Computed values

compound & symmetry & system & theory & remark & result \\
\hline
Sc$_2$Co$_{12}$P$_7$ & P$\bar{6}$ & - & HSE06 & doubtful: the average over energy may be far from the value at the Fermi level itself, and can even change the other way & density of electronic states g(E) within roughly 0.4 eV on either side of the Fermi level 0.201 states/eV per atom; spin polarisation in the vicinity of the Fermi level 30.10 % \\
GdAuCu4 & F-43m & neutral C interstitial, 24-atom cell & HLE17 & - & density of electronic states g(E) within roughly 0.4 eV on either side of the Fermi level 1.073 states/eV per atom; spin polarisation in the vicinity of the Fermi level -66.61 %; net spin magnetisation per cell 28.41 Bohr magnetons; largest local magnetic moment (spin contribution) 6.591 Bohr magnetons \\
CoAuCu$_4$Sn$_6$ & C2/m & - & HSE06 & - & density of electronic states g(E) within roughly 0.4 eV on either side of the Fermi level 0.297 states/eV per atom \\
ScTi$_2$Ir$_9$ & P4/mmm & Ti$_{Sc}^{×}$ defect, supercell of 48 atoms & PBEsol & - & density of electronic states g(E) within roughly 0.4 eV on either side of the Fermi level 0.813 states/eV per atom \\